Calculated properties

Pt3Se5Te (space group P3m1, no. 156), Pt-site Al (site 2 of 3), 1 out of 12
functional: r2SCAN+D3(BJ)
lattice constant a: 3.783 Å
lattice constant c: 15.53 Å
mean distance from the doped site to its 6 nearest neighbours: 2.567 Å
change in volume per atom: -0.185 %